Calculated properties

Sc3Rh2Pt (P4/mmm), (110) surface, 9.1 Å film by HSE12 (remark: doubtful: it includes the strain energy of another functional's geometry) -> γ_surf 1.59 J m-2
La2PdSn4 (#6) by r2SCAN -> mean atomic volume 27.4 Å³/atom